DFT results

- SrYAuS3 (Cmcm): DFT (r2SCAN) field gradient Vzz (Au) 13.4 ×10²¹ V/m², field gradient's asymmetry (Au) 0.98, quadrupole coupling size (Au) 177 MHz, highest NQR line (Au) 102 MHz
- amorphous Sc1O1.29N0.14 on 4H-SiC: r2SCAN with hybrid band edges (remark: a learned potential made the glass; this method failed a lab check: barrier for electrons) electron barrier 0.236 eV
- TaV5Mn6 (Cmmm): r2SCAN+SOC magnetic anisotropy constant 0.12 MJ/m³, magnetic anisotropy energy 0.011 meV per magnetic atom
- B-Nb2O5 (C2/c): DFT (r2SCAN) electron polaron mass 2.8 m_e, hole polaron mass 9.9 m_e
- cubic gallium mononitride, Ga-on-N antisite defect (Ga_N): r2SCAN with HSE06 band edges (remark: further charges may be stable) transition level above valence band (+4/+2) 0.85 eV, transition level below conduction band (+4/+2) 2.15 eV, transition level below conduction band (+1/0) 1.03 eV
- disodium diselenide (P63/mmc), valence-band holes: HSE06+SOC highest power factor over relaxation time (with a coefficient of at least 100 microvolt per K, 300 K) 9.9 ×10¹⁰ W/(m K² s)
- Ba6Nb2O11 (P1), electrons: r2SCAN+SOC Seebeck coefficient at 900 K (doping 1e+18 per cm³) -743 μV/K, Seebeck coefficient at 900 K (doping 1e+19 per cm³) -545 μV/K, Seebeck coefficient at 900 K (doping 1e+20 per cm³) -347 μV/K, Seebeck coefficient at 900 K (doping 1e+21 per cm³) -150 μV/K
- KLi2NpI6 (R3): r2SCAN+rVV10 energy above hull 51 meV/atom
- Zr2FeAu (P4/mmm): DFT (r2SCAN) mean spins by Hirshfeld partitioning (Fe) 1.92 μB
- CeCo9Ge4 (I4/mcm): r2SCAN+SOC bound on the energy product 132 kJ/m³
- CsY10C4I18 (P-1): r2SCAN+rVV10 net moment 0.00 μB/atom
- Sc8GaSn2 (C2/m): DFT (r2SCAN) Curie Weiss temperature 43 K
- CoPt4 (I4/mmm): r2SCAN+SOC orbital moments (spins along c, Co) 0.087 μB, orbital moments (spins along a, Co) 0.053 μB
- La2Be2GeO7 (P-421m), n-type conduction: HSE06+SOC highest power factor over relaxation time (300 K) 3.0 ×10¹⁰ W/(m K² s), highest power factor over relaxation time (600 K) 7.9 ×10¹⁰ W/(m K² s), highest power factor over relaxation time (900 K) 14 ×10¹⁰ W/(m K² s)
- a-AsSbSeS (atomic ratio As:Sb:Se:S = 12:25:51:12): r2SCAN+rVV10 mean coordination 2.430
- Ni0.625Cr0.375O (Fm-3m), randomly substituted solid solution: r2SCAN+U (remark: The cell didn't keep the structure that is given, since it was strained by 9%, so its values are those of a distorted form) net spin moment 0.00 μB/atom, volume above Vegard's law -1.0 %
- BaPtIn (P213): DFT (r2SCAN) field gradient Vzz (Pt) 27.8 ×10²¹ V/m², field gradient's asymmetry (Pt) 0.00
- FeRuAl2 (P4/mmm): r2SCAN+SOC orbital moments (spins along b, Fe) 0.077 μB, orbital moments (spins along b, Al) -0.003 μB
- polar orthorhombic hafnium dioxide (Pca21), substitutional Zr on the Hf site (Zr_Hf), under the most favorable growth conditions for the defect: r2SCAN with HSE06 band edges (remark: further charges may be stable) formation energy with Fermi level at valence band top (charge 0) 0.06 eV, formation energy with Fermi level at valence band top (charge -1) 5.58 eV, formation energy with Fermi level at valence band top (charge -2) 11.11 eV, formation energy with Fermi level at valence band top (charge -3) 16.57 eV, formation energy with Fermi level at valence band top (charge -4) 21.96 eV
- Tl2CaPaSe4 (P2/m): r2SCAN+rVV10 net moment 0.00 μB/atom
- Ca8Pt2Sn (C2/m): DFT (r2SCAN) field gradient Vzz (Pt) 7.10 ×10²¹ V/m², field gradient's asymmetry (Pt) 0.68
- Rb2AmO3 (C2/m): DFT (r2SCAN) mean Bader charge (Rb) 0.81 e, mean Bader charge (Am) 2.23 e, mean Bader charge (O) -1.29 e
- CrMnCuAu (I-4m2): r2SCAN+SOC orbital moments (spins along c, Mn) 0.009 μB, orbital moments (spins along a, Cr) -0.014 μB, orbital moments (spins along a, Mn) 0.006 μB
- La3Rh2 (R-3): DFT (r2SCAN) resistivity times mean free path along worst axis 39.2 ×10⁻¹⁶ Ω m², spin polarisation of current -6 %